Calculated properties

When Li2MgSn6B16N16Se14 (#143) is calculated with r2SCAN+rVV10, the net magnetic moment μ is 0.00 Bohr magnetons per atom.
When K2Na4Sr12O15 (#139) is calculated with r2SCAN+rVV10, the atomic volume is 16.5 Å³/atom.
We ran r²SCAN on TiMoSb (#139) and found that its net magnetic moment μ is 0.00 Bohr magnetons per atom.
We ran r2SCAN+rVV10 on the (121) surface of Na2CdSe2 (Ibam) and found that its specific surface energy is 0.44 J/m2.